Computed values

Formula & Symmetry & Case & Theory & Remark & Result \\
\hline
4H-carborundum & - & vacancy-N pair (V_C–N_C), on a hexagonal C lattice site and a quasi-cubic C lattice site, respectively, total spin moment 1 μB in the +2 charge state and 0 μB in the +1 charge state & DFT-r2SCAN & a lower electronic state was found; the pair isn't bound at some charges; such energies were too low in their lab check & vertical transition energy for radiative electron capture, initial charge state +2 0.95 eV; vertical photoionisation energy for electron release from charge state +1 2.32 eV; Eem for hole capture at q = +1 (vertical, if radiative) 0.29 eV; E_abs for hole photoemission to the valence band from q = +2 (vertical) 1.66 eV \\
ordered Hf0.5Zr0.5O2 & Pc & C atom occupying an O lattice site (C_O), O site, 2 Hf + 2 Zr neighbours at a mean 2.19 Å, net moment 0 μB at charge +2 and 1 μB at charge +1, metastable form at charge +2 & DFT-r2SCAN & one charge is never the lowest (negative U); such energies were too low in their lab check & vertical transition energy for radiative electron capture, initial charge state +2 1.22 eV; vertical photoionisation energy for electron release from charge state +1 3.74 eV \\
monoclinic hafnium dioxide & P21/c & W-Si pair (W_Hf–Si_Hf), total magnetization (μB): 1 for q = +1, 2 for q = 0, metastable minimum for q = +1 & DFT-r2SCAN & such energies were too low in their lab check & vertical transition energy for radiative electron capture, initial charge state +1 1.06 eV; vertical photoionisation energy for electron release from charge state 0 2.74 eV \\
c-indium sesquioxide & - & vacancy-Ti pair (V_In–Ti_In), In sites with 6 O ligands, mean bond length 2.18 Å, and 6 O ligands, mean bond length 2.19 Å, net spin moment 2 μB when the charge is +2 and 1 μB when it is +1 & HISS & the same atoms are lower as another defect; such values missed their lab check & vertical transition energy for radiative electron capture, initial charge state +2 1.20 eV \\
elemental silicon & - & S-S pair (S_Si–S_Si), total spin moment of 0 μB in the +2 charge state and 1 μB in the +1 charge state & DD-r2SCAN & such values missed their lab check & vertical transition energy for radiative electron capture, initial charge state +2 0.41 eV; vertical photoionisation energy for electron release from charge state +1 0.45 eV; Eem for hole capture at q = +1 (vertical, if radiative) 0.69 eV; E_abs for hole photoemission to the valence band from q = +2 (vertical) 0.74 eV \\
alpha-quartz SiO2 & P3221 & S on O's site next to interstitial H, net spin 1 μB at charge 0 and 0 μB at charge -1, in a metastable form at charge -1 & DFT-HSE06 & one charge is never the lowest (negative U); such energies were too low in their lab check & vertical transition energy for radiative electron capture, initial charge state 0 0.29 eV; vertical photoionisation energy for electron release from charge state -1 5.37 eV; Eem for hole capture at q = -1 (vertical, if radiative) 2.45 eV; E_abs for hole photoemission to the valence band from q = 0 (vertical) 7.53 eV \\
beta-Si3N4 & P63/m & Mg on Si's site next to Si on N's site, on the N site with 3 Si neighbours at a mean 1.74 Å, net spin 0 μB at charge +3 and 1 μB at charge +2 & DFT-HSE06 & it has rearranged away from the named sites; such energies were too low in their lab check & vertical transition energy for radiative electron capture, initial charge state +3 2.24 eV; vertical photoionisation energy for electron release from charge state +2 4.32 eV; Eem for hole capture at q = +2 (vertical, if radiative) 1.45 eV; E_abs for hole photoemission to the valence band from q = +3 (vertical) 3.53 eV \\
zinc-blende Si0.5Ge0.5 & F-43m & Cu atom occupying a Si lattice site (Cu_Si), ordered-alloy cell, N↑ − N↓ equivalent to 0 μB with defect charge -1 and 1 μB with defect charge -2 & DFT-HSE06 & the spin is unsure; such energies were too low in their lab check & vertical transition energy for radiative electron capture, initial charge state -1 0.30 eV; vertical photoionisation energy for electron release from charge state -2 0.47 eV; Eem for hole capture at q = -2 (vertical, if radiative) 0.62 eV; E_abs for hole photoemission to the valence band from q = -1 (vertical) 0.79 eV \\
cubic diamond (carbon) & - & substitutional Tc atom (Tc_C), total spin moment of 2 μB in the +1 charge state and 1 μB in the 0 charge state & HISS & such values missed their lab check & vertical transition energy for radiative electron capture, initial charge state +1 4.43 eV; vertical photoionisation energy for electron release from charge state 0 4.50 eV; Eem for hole capture at q = 0 (vertical, if radiative) 1.52 eV; E_abs for hole photoemission to the valence band from q = +1 (vertical) 1.59 eV \\
monoclinic zirconium oxide & - & Se atom occupying an O lattice site (Se_O), O sublattice position coordinated by 3 Zr atoms, mean separation 2.09 Å, total spin magnetization 0 μB (charge state +4), 1 μB (charge state +3), metastable state of the +4 defect & DFT-HSE06 & it has rearranged away from the named sites; one charge is never the lowest (negative U); the host also self-traps holes; such energies were too low in their lab check & Eem for hole capture at q = +3 (vertical, if radiative) 0.08 eV; E_abs for hole photoemission to the valence band from q = +4 (vertical) 3.69 eV \\
monoclinic gallia & - & vacancy-S pair (V_O–S_O), on O bonded to 3 Ga at 1.91 Å on average and O bonded to 3 Ga at 1.91 Å on average, magnetization 1 μB per cell at charge +1 and 0 μB per cell at charge 0, not the lowest-energy form at charge 0 & HISS & one charge is never the lowest (negative U); such values missed their lab check & vertical transition energy for radiative electron capture, initial charge state +1 0.26 eV; vertical photoionisation energy for electron release from charge state 0 3.69 eV \\
gallium(III) nitride & - & Si-Ca pair (Si_Ga–Ca_Ga), total spin moment of 1 μB in the +1 charge state and 0 μB in the 0 charge state & DD-r2SCAN & such values missed their lab check & vertical transition energy for radiative electron capture, initial charge state +1 2.50 eV; E_abs for hole photoemission to the valence band from q = +1 (vertical) 1.19 eV \\